Computed values

Q: What does r²SCAN+rVV10 give for the TaN (100) (Fm-3m)/Cu (111) (Fm-3m) interface?
A: The ideal work of separation (W_sep) is 2.27 J/m2, the minimum distance across the interface d_min is 2.56 Å and the contact potential V_c is -1.81 eV.

Q: What does r²SCAN+rVV10 give for the HoTe (100) (Fm-3m)/KCl (100) (Fm-3m) interface (remark: this method failed a lab check: work of separation)?
A: The ideal work of separation (W_sep) is 0.460 J/m2.

Q: What does r²SCAN+rVV10 give for the PrHg (100) (Pm-3m)/Fe (100) (Im-3m) interface?
A: The ideal work of separation (W_sep) is 2.41 J/m2, the minimum distance across the interface d_min is 2.67 Å and the contact potential V_c is -0.685 eV.

Task: estimate the r²SCAN+rVV10 result for the BeSe (110) (F-43m)/VFeSb (110) (F-43m) interface.
Answer: ideal work of separation (W_sep) 0.866 J/m2, minimum distance across the interface d_min 2.26 Å and interfacial dipole energy 0.370 eV